r²SCAN with HSE06 band edges predicts that Mn incorporated on the Mg sublattice in zinc blende MgS has an unpaired electron number in the q = +1 state of 4 and an unpaired electron number in the q = 0 state of 5. r²SCAN with HSE06 band edges predicts that a Cd vacancy in tetragonal CdZn4Se5 (I-4m2, tetragonal) has an unpaired electron number in the q = +2 state of 0.00, an unpaired electron number in the q = -1 state of 1 and an unpaired electron number in the q = -2 state of 0.00. r²SCAN+rVV10 with HSE06 band edges predicts that O on Te's site in Cs2Te2 (Pbam) (remark: further charges may be stable) has an unpaired electron number in the q = +1 state of 1 and an unpaired electron number in the q = 0 state of 0.00. r²SCAN+rVV10 with HSE06 band edges gives F incorporated on the O sublattice in tetragonal K4Ru2OCl10 (I4/mmm, tetragonal) an unpaired electron number in the q = +1 state of 4 and an unpaired electron number in the q = 0 state of 3. r²SCAN with HSE06 band edges gives Sb incorporated on the Sn sublattice in tetragonal Ag2MgSnS4 (I-4, tetragonal) an unpaired electron number in the q = +1 state of 0.00, an unpaired electron number in the q = 0 state of 1 and an unpaired electron number in the q = -1 state of 0.00. r²SCAN with HSE06 band edges gives an O vacancy in rhombohedral Ba3Lu4O9 (R32, rhombohedral) (on the 9d position, fractional coordinates 0.55, 0, 0) (remark: further charges may be stable; The perfect crystal gains by a distortion that a defect or a carrier set off in another calculation, so it is probably unstable at 0 K, and these numbers are for the undistorted form; From another starting structure this defect rearranged the whole cell, so a lower form exists, its energies are upper limits, and its levels may be wrong) an unpaired electron number in the q = +2 state of 0.00, an unpaired electron number in the q = +1 state of 1 and an unpaired electron number in the q = 0 state of 0.00. r²SCAN+rVV10 with HSE06 band edges predicts that Si incorporated on the Ga sublattice in rhombohedral MgGa2Se2S2 (R-3m, rhombohedral) (remark: further charges may be stable) has an unpaired electron number in the q = +1 state of 0.00 and an unpaired electron number in the q = 0 state of 1. r²SCAN with HSE06 band edges gives a Ba vacancy in monoclinic Ba3NF3 (P21/m, monoclinic) (site multiplicity 2, Wyckoff letter e, coordinates 0.22 0.25 0.92) (remark: further charges may be stable) an unpaired electron number in the q = -1 state of 1 and an unpaired electron number in the q = -2 state of 0.00. r²SCAN+rVV10 with HSE06 band edges gives interstitial I in rhombohedral SbI3 (R-3) (remark: further charges may be stable) an unpaired electron number in the q = +3 state of 2, an unpaired electron number in the q = +1 state of 0.00 and an unpaired electron number in the q = -1 state of 0.00. r²SCAN with HSE06 band edges gives a Ge vacancy in orthorhombic CoGeTe (Pbca, orthorhombic) (remark: further charges may be stable) an unpaired electron number in the q = -1 state of 3. r²SCAN with HSE06 band edges gives N incorporated on the O sublattice in triclinic Bi6Ti3TeO18 (P1, triclinic) (1a site at (0.39, 0.36, 0.41)) an unpaired electron number in the q = +1 state of 2, an unpaired electron number in the q = 0 state of 1 and an unpaired electron number in the q = -1 state of 0.00. r²SCAN+rVV10 with HSE06 band edges predicts that Ni incorporated on the B sublattice in hexagonal BN has an unpaired electron number in the q = -1 state of 2 and an unpaired electron number in the q = -2 state of 1. r²SCAN with HSE06 band edges predicts that a N vacancy in cubic Si(CN2)2 (Pn-3m, cubic) (remark: The perfect crystal gains by a distortion that a defect or a carrier set off in another calculation, so it is probably unstable at 0 K, and these numbers are for the undistorted form; From another starting structure this defect rearranged the whole cell, so a lower form exists, its energies are upper limits, and its levels may be wrong) has an unpaired electron number in the q = +1 state of 0.00, an unpaired electron number in the q = 0 state of 1 and an unpaired electron number in the q = -1 state of 0.00. r²SCAN+rVV10 with HSE06 band edges predicts that Be on Al's site in AlPS4 (P-42c) (remark: further charges may be stable) has an unpaired electron number in the q = 0 state of 1 and an unpaired electron number in the q = -1 state of 0.00. r²SCAN with HSE06 band edges predicts that P incorporated on the N sublattice in beta-SrCN2 (R-3m, rhombohedral) has an unpaired electron number in the q = +1 state of 1 and an unpaired electron number in the q = 0 state of 0.00. r²SCAN+rVV10 with HSE06 band edges gives Se on Mo's site in W7MoSe16 (P-6m2) an unpaired electron number in the q = +1 state of 1, an unpaired electron number in the q = 0 state of 0.00, an unpaired electron number in the q = -1 state of 1 and an unpaired electron number in the q = -2 state of 0.00.